{"compound": "Mn4OS3", "space_group": "R3m", "method": "DFT (PBE)", "site magnetic moment (max.) [μ_B]": 3.55, "saturation magnetisation μ_0M_s [T]": 0.73}
{"compound": "BaFeNS", "space_group": "Cmcm", "method": "r2SCAN+rVV10", "site magnetic moment (max.) [μ_B]": 2.95, "saturation magnetisation μ_0M_s [T]": 0.00, "energy of the lowest non-ferromagnetic order relative to the ferromagnetic state [meV per magnetic atom]": -752}
{"compound": "CaMnSb2", "space_group": "P4/nmm", "method": "DFT (r2SCAN)", "site magnetic moment (max.) [μ_B]": 4.11, "saturation magnetisation μ_0M_s [T]": 0.00, "absolute spin polarisation at the Fermi level [%]": 0.0, "energy of the lowest non-ferromagnetic order relative to the ferromagnetic state [meV per magnetic atom]": -314}
{"compound": "U2Os3Si", "space_group": "P63/mmc", "method": "DFT (r2SCAN)", "remark": "the magnetic order is undecided", "site magnetic moment (max.) [μ_B]": 1.30, "saturation magnetisation μ_0M_s [T]": 0.30, "absolute spin polarisation at the Fermi level [%]": 32, "energy of the lowest non-ferromagnetic order relative to the ferromagnetic state [meV per magnetic atom]": 4}
{"compound": "K2Mn2FeS4", "space_group": "Ibam", "method": "r2SCAN+rVV10", "site magnetic moment (max.) [μ_B]": 3.92, "saturation magnetisation μ_0M_s [T]": 0.00, "energy of the lowest non-ferromagnetic order relative to the ferromagnetic state [meV per magnetic atom]": -308.3}
{"compound": "LiLu3Co2C3", "space_group": "Cccm", "method": "DFT (r2SCAN)", "site magnetic moment (max.) [μ_B]": 1.36, "saturation magnetisation μ_0M_s [T]": 0.00, "absolute spin polarisation at the Fermi level [%]": 0.0, "energy of the lowest non-ferromagnetic order relative to the ferromagnetic state [meV per magnetic atom]": -137}
{"compound": "NiTa3S6", "space_group": "P63/mcm", "method": "DFT (r2SCAN)", "site magnetic moment (max.) [μ_B]": 1.20, "saturation magnetisation μ_0M_s [T]": 0.11, "absolute spin polarisation at the Fermi level [%]": 27, "energy of the lowest non-ferromagnetic order relative to the ferromagnetic state [meV per magnetic atom]": 16}
{"compound": "Ba4Cu3MoO12", "space_group": "C2/m", "method": "DFT (r2SCAN)", "site magnetic moment (max.) [μ_B]": 0.94, "saturation magnetisation μ_0M_s [T]": 0.00, "energy of the lowest non-ferromagnetic order relative to the ferromagnetic state [meV per magnetic atom]": -18}